compound & space group & case & theory & remark & result \\
\hline
Ca3BSbO3 & P63/mmc & Ge substituting for B, 1 in 6 & PET-OMat-S (machine-learned potential) & - & substitutional energy 3.52 eV \\
Ti3Pt2NiAl3 & P-62m & - & PET-OMat-S (machine-learned potential) & - & cell volume per atom 15.3 Å^3/atom \\
Mg3Zn4S2Se5 & R3m & neutral sulfur self-interstitial, supercell size: 42 atoms & HSE12s & - & computed largest energy gap near the Fermi level 2.805 eV; computed electronic gap between occupied and empty levels 2.805 eV \\
RbInPo & Cmcm & - & PET-MAD-S 1.6 (machine-learned potential) & - & ΔHf -0.72 eV per atom \\
Ge3Si & I-42d & (110) surface, 15.9 Å film, hydrogen-capped & r2SCAN+D3(BJ) & - & ionization potential 4.43 eV \\
RhNiAl2 & - & (110) thin film, about 12 Å thick, with titanium in place of the outermost aluminum & DFT (r2SCAN) & doubtful & electronic density of states near the Fermi level (within about 0.2 eV) 0.550 states/eV per atom \\
PtTe & R-3m & sulfur on the tellurium site, 1 out of 14 & PET-MAD-S 1.6 (machine-learned potential) & doubtful: it includes the strain energy of another functional's geometry & substitutional energy 0.21 eV \\
SrCa2LaIr & P2/m & - & hybrid DFT (HSE06) & - & electronic density of states near the Fermi level (within about 0.4 eV) 0.609 states/eV per atom \\
MnRh2S4 & I4_1/amd & palladium on the rhodium site, 1 out of 8 & DFT (LDA) & - & computed largest energy gap near the Fermi level 0.253 eV; computed electronic gap between occupied and empty levels 0.000 eV \\
La5Ge2Te & Fmmm & neutral germanium-on-tellurium antisite defect, 32-atom supercell, referenced to the pure elements & DFT (LDA) & doubtful: it includes the strain energy of another functional's geometry & E_form 1.61 eV \\
Zr4CoNi & I422 & neutral cobalt-on-nickel antisite defect, supercell size: 24 atoms & DFT (PBEsol) & - & electronic density of states near the Fermi level (within about 0.4 eV) 1.200 states/eV per atom \\
Pd2Si(1 0 0) surface & P4/nmm & 7.4 Å thick film & DFT (LDA) & doubtful: it includes the strain energy of another functional's geometry & surface energy γ 1.75 J m-2 \\
InGa6Sb7 & P1 & neutral indium-on-gallium antisite defect (site 1 of 6), supercell size: 28 atoms & r2SCAN+D4 & - & computed largest energy gap near the Fermi level 0.446 eV; computed electronic gap between occupied and empty levels 0.446 eV \\
Hf3SSe3Te2 & P3m1 & - & r2SCAN+D3(BJ) & - & lattice constant a 3.794 angstrom; cell parameter along the c axis 19.14 angstrom \\
Sn3Ge8C3 & Cm & neutral missing carbon atom (site 1 of 3), supercell size: 42 atoms & hybrid DFT (HSE06) & - & electronic density of states near the Fermi level (within about 0.4 eV) 0.135 states/eV per atom \\
L12 TiIr3 & - & - & hybrid DFT (HSE06) & - & electronic density of states near the Fermi level (within about 0.4 eV) 0.489 states/eV per atom \\